Simulation summary

Task: estimate the r2SCAN-D4//ωB97X-D3(BJ) result for the gas-phase dissociative ionization e⁻ + Cu(acac)(N2) → Cu(acac) + N2⁺ + 2 e⁻ (acac: acetylacetonato) (remark: not checked against measurements).
Answer: thermochemical threshold at 0 K 16.72 eV

Q: What does r²SCAN give for Ir (space group Fm-3m) (in tension along [221], other stresses relaxed) (remark: past the first instability in r2SCAN)?
A: The true stress at 7.5% elongation is 32.6 GPa, the true stress at 8.8% elongation is 34.5 GPa, the true stress at 10% elongation is 35.3 GPa, the true stress at 11.2% elongation is 35.0 GPa and the true stress at 12.5% elongation is 32.2 GPa.

Task: estimate the r2SCAN+rVV10 result for single Au adatom on a freestanding 1T-ZrSe2 monolayer.
Answer: stable charge state at midgap Fermi level 1 e

Q: What does r2SCAN+rVV10 give for anatase-phase TiO2 in which 1 Sc and 1 Ta replace Ti atoms in a cell of 16 formula units (stress-free Pmm2 phase, lowest-energy configuration sampled, parent anatase axes ordered a ≤ b) (remark: this method missed its lab check)?
A: The soft-mode frequency along the a axis is 80 cm⁻¹, the frequency of the soft mode polarized along b is 225 cm⁻¹, the soft-mode frequency along the c axis is 320 cm⁻¹, the soft-mode share of the a-axis lattice permittivity is 0.12, the proportion of the ionic dielectric response along b arising from the soft phonon is 0.20 and the c-axis soft-mode contribution normalized to the c-axis ionic dielectric constant is 0.23.

Q: What does r2SCAN+rVV10 give for w-GaN:B with B at 4.17% of cation sites ((0001) film, +2% biaxial strain, one Ga46B2N48 SQS) (remark: not checked against measurements)?
A: The static k value perpendicular to the c-axis at fixed strain is 10.39 and the static dielectric constant along c at fixed strain is 10.85.

Task: estimate the ωB97M-V//ωB97X-D3(BJ) result for the gas-phase dissociative ionization e⁻ + Si(OH)2(OMe) → Si(OH)2 + OCH3⁺ (rearranged) + 2 e⁻ (remark: not checked against measurements).
Answer: thermochemical threshold at 0 K 9.80 eV

Task: estimate the LAK + Landauer transport result for the C40 TaSi2(0001)/F/C40 TaSi2(0001) junction with 6.7 F atoms/nm² (stack given from the bottom upwards, close-packed rows aligned) (remark: the same calculation in r2SCAN missed its lab check on sharp joins of pure metals; an idealized interface).
Answer: Sharvin-corrected specific resistance 5.61 fΩ m², electron reflection coefficient R (mean) 65.6 % and Landauer conductance per unit cross-sectional area 0.1169 ×10¹⁵ S/m²

Q: What does ωB97M-V/SMD//B3LYP-D4 give for Ga–N bond cleavage in Ga(OH)2(H2O)-NHGa(OH)2(H2O) (a cluster model of GaN) by HF2⁻ in aqueous solution (3 additional explicit waters, etchant concentration 1 mol/L, via initial coordination of the entering group to the metal) (remark: this method missed its lab check; the metal has fewer neighbors than in many solids, so may react far more easily than its film; the metal may hold too few waters; ωB97M-V's barriers on metals are below measured ones; forms with a further bridge, which can be much lower, were left out)?
A: The gas-phase electronic energy component of the Gibbs free energy of activation at 25 °C is 47.6 kJ mol⁻¹, the contribution of implicit solvation to the free energy of activation at 25 °C is 24.6 kJ mol⁻¹, the zero-point component ΔE_ZPE of the Gibbs activation energy at 25 °C is -10.1 kJ mol⁻¹, the thermal contribution to the activation enthalpy (excluding zero-point energy) at 25 °C is -0.9 kJ mol⁻¹ and the entropy correction (-TΔS) to the Gibbs activation energy at 25 °C is 1.6 kJ mol⁻¹.

Q: What does ωB97X-D3(BJ) give for gaseous C4H2 (name: butadiyne)?
A: The ZPE correction is 1.040 eV, the harmonic frequency of the softest vibrational mode is 235 cm⁻¹ and the highest harmonic vibrational frequency is 3480 cm⁻¹.

Q: What does CCSD(T)//ωB97X-D3(BJ) give for the gas-phase oxidative addition of HI to PtCl2(CO) to form PtHCl2I(CO) (remark: the same calculation in ωB97M-V missed its lab check on transition metals' reaction enthalpies; a species has a lower, rearranged form)?
A: The ΔH_rxn at 298 K is -45.4 kJ mol⁻¹.

Q: What does harmonic transition-state theory on rev-vdW-DF2 give for the reaction HCl* → Cl* + H* on Si-terminated tetragonal MoSi2(112) precovered with 3.2 CH per nm² (lateral cell area: 1.24 nm²) (remark: this method missed its lab check on clean surfaces' barriers; any barrier to entering the layer is left out)?
A: The log₁₀ of the reaction probability per gas-surface collision at 300 °C, without blocking by the layer is -0.2.

Q: What does rev-vdW-DF2 give for the reaction Ru(CH2CHCHCH2)(PhEt)* + O* → Ru(PhEt)* + CH2CHCHCH2O* on Ru(0001) (PhEt: ethylbenzene) (remark: this method puts whole depositions too far uphill)?
A: The reaction energy with each species adsorbed separately is 0.18 eV.

Task: estimate the LAK on r2SCAN geometries result for an O atom (bonded to 1 In and 2 Ga; 2.64 Å from the defect) at interstitial H (charge +1; as a hydroxyl; nearest metals In at 2.4 Å, Ga at 2.6 Å, In at 2.7 Å, In at 2.9 Å and Ga at 3.2 Å) in a-In-Ga-O (cation ratio In:Ga = 3:1) (remark: such values missed their lab check; a learned potential made the glass).
Answer: ¹⁷O QCC (C_Q) 5.88 MHz

Task: estimate the r2SCAN+rVV10 result for Ga(NMe2)3 adsorbed on bare amorphous InGaZnO4 (undissociated, 0.86 molecules/nm²) (remark: the gap nearly closes, so it's sensitive to the cell and method; one small patch, and a learned potential made the glass; a bond of the surface opens).
Answer: substrate deformation energy E_def,sub 3.61 eV, E_def(adsorbate) 2.37 eV, interaction energy between the deformed adsorbate and the deformed surface -10.17 eV and non-local dispersion part of the adsorption energy -0.70 eV

Task: estimate the LDA result for (La, Al) co-substituted perovskite SrTiO3 (1 La on Sr sites and 1 Al on Ti sites per 4 formula units) (lowest arrangement found, (001) film clamped to the lattice of SrRuO3, space group P1, pseudocubic axes a ≤ b, single domain at 0 K and fixed strain) (remark: the same calculation in r2SCAN+rVV10 missed its lab check; for one orientation of the dopants; the cell is polar, so this may be a frozen ferroelectric's response; omits the quantum motion that keeps real SrTiO3 non-polar).
Answer: smallest principal value of the zero-frequency dielectric tensor 51.7, median eigenvalue of the static permittivity tensor ε_s 133 and static relative permittivity ε_r (maximum principal value) 205

Task: estimate the optB88-vdW//rev-vdW-DF2 result for the reaction Al(acac)I* → Al(acac)* + I* on Al/Ni-terminated NiAl(110) (acac: acetylacetonate) (remark: the same calculation in rev-vdW-DF2 missed its lab check; the saddle has no imaginary mode on a rigid slab; an earlier saddle may be higher).
Answer: barrier height from the adsorbed reactant to the transition state 0.30 eV

Q: What does DD-r2SCAN give for Sb on Si's site in Si2N2O (space group Cmc21) (in its lowest form at each charge) (remark: the supercell may bias an open shell's anisotropy; not checked against measurements)?
A: The slope of the defect formation energy versus biaxial strain in the (001) plane (tensile positive) for charge state 0 is -193 meV/% and the strain derivative of the defect formation energy under uniaxial tension along [100], charge state 0 is -115 meV/%.

Task: estimate the HSE06-D3(BJ) on r2SCAN+rVV10 geometries result for monolayer ZrSe2 on a polar monolayer of α-In2Se3-type In2S3 (1×1 on 1×1 cells, the polar layer strained to fit, as the polar layer's dipole switches from away from ZrSe2 to toward it) (remark: not checked against measurements).
Answer: ΔE per unit area 0.90 meV Å⁻²

Task: estimate the HSE06 result for Ga incorporated on the Si sublattice next to a H interstitial in low quartz (silicon dioxide) (total magnetic moment 0 μB for q = 0 and 1 μB for q = -1) (remark: it has rearranged away from the named sites; one charge is never the lowest (negative U); such values missed their lab check).
Answer: relaxation energy in charge state 0, from the equilibrium geometry of charge state -1 2.76 eV

Task: estimate the B2GP-PLYP-D3(BJ)//ωB97X-D3(BJ) result for the gas-phase dissociative electron attachment e⁻ + RhCp(C2H4)2 → Rh(C2H4)2 + Cp⁻ (remark: not checked against measurements).
Answer: thermochemical threshold at 0 K 1.98 eV

Task: estimate the r²SCAN result for the F dopant at the O site of amorphous In-Zn-O with cation ratio In:Zn = 1:2 (site: O, original coordination: 2 Zn (1.95, 1.98 Å) + 2 In (2.17, 2.28 Å), Fermi level: CBM, reference states: ½F2 and ½O2) (remark: a learned potential made the glass; not checked against measurements; one site in one model).
Answer: formation energy of the defect in the +1 charge state -1.85 eV

Task: estimate the rev-vdW-DF2//r2SCAN+rVV10 result for the etch step H2O2(g) → H2O (near the surface, with no covalent bond to it) + O (on a further Si and a further H), with the surface's Si-H parted (the first reaction of H2O2 near the Si-Si back bond of (*Si)Si(OH)3; once the site has reacted with 2 H2O) on H/Si(111) at a coverage of one H on every top-layer Si atom (1.15 nm² slab model) (remark: not checked against measurements).
Answer: pre-reaction adsorption energy (negative = favorable) -0.59 eV and product energy relative to the separated reactants -4.66 eV

Q: What does r²SCAN give for tetragonal (P42/nmc) Hf0.5Zr0.5O2 with La on 12.5% of the cation sites and compensating vacancies on 3.12% of the O sites (clamped to the polar phase's (001) plane at -2% biaxial strain, in its own lowest orientation, one quasi-random Hf14Zr14La4O62 cell) (remark: not checked against measurements; the tetragonal cell is distorted, and is tetragonal only on average)?
A: The smallest pseudocubic lattice constant is 5.023 Å, the middle pseudocubic lattice parameter is 5.202 Å and the longest pseudocubic lattice constant is 5.244 Å.

Q: What does r2SCAN-D4/SMD//B3LYP-D4 give for the aqueous cleavage of the B-F bond of [B(OH)3-F]⁻ by water (helped by HF) (3 further explicit waters, etchant at 1 mol/L, dissociative path) (remark: this method missed its lab check)?
A: The relative Gibbs energy of the post-reaction complex (25 °C, separated reactants as zero) is 19.8 kJ mol⁻¹.